Within r²SCAN+rVV10, the etch step (*Si)2(*SiI)SiI + I(g) → (*Si)2SiI2 + *SiI• (I• breaking the Si-Si dimer bond) on Si(100)-(2×1), with one I on each dimer atom (1.18 nm² cell) (remark: includes the strain of a crowded layer; the saddle may be that of another motion) is found to have a silicon-iodine distance in the transition-state geometry, for the bond that forms of 2.52 Å, a r‡(Si-Si), bond cleaved in the reaction of 3.06 Å and a lower bound on the imaginary-mode wavenumber of the transition state of 30 cm^-1.